Computed values

DFT (r2SCAN) gives the (10-10) face of hexagonal CrLa3O6S3W (space group P63/m, No. 176) (top layer half a plane of Cr, then S, from the bulk band edges) an ionization potential (IP) of 5.2 eV.

r2SCAN+U gives the (101) face of sarcopside-type Ni3O8P2 (space group P21/c, No. 14) (top layer 2 O, then P, from the bulk band edges) an ionization potential (IP) of 8.4 eV.